Computed values

Compound & Space group & System & Functional & Result \\
\hline
Al2SSe2 & C2/m & - & rMGGAC & electron effective mass 0.54 m0 \\
AlHg2KS4 & I222 & at a pressure of 1.5 GPa & GGA-PBEsol & ε(0) 11.1 \\